Ag₂CdGeSe₂S₂ (C2, monoclinic) | ωB97X (remark: doubtful: it includes the strain energy of another functional's geometry) | energy of mixing ΔE_mix (reference states: Ag₂CdGeS₄ and Ag₂CdGeSe₄, both in space group I-42m) 4.109 meV/atom